Calculated properties

1. Sc2IrNi2Pt in #12: DFT-PBEsol (remark: doubtful: the cell and its end members may not have kept one structure) alloy formation enthalpy from the R-3m parent compounds Sc2IrNi3 and Sc2IrPt3 -52.99 meV per atom